Simulation summary

cubic AlP, beryllium at the aluminum position, charge state -1 by HSE → nearest-neighbor Be–P distance (4 P atoms) 2.23 Å, force constant k of the Be–P stretch (4 nearest P atoms) 3.6 eV/Å²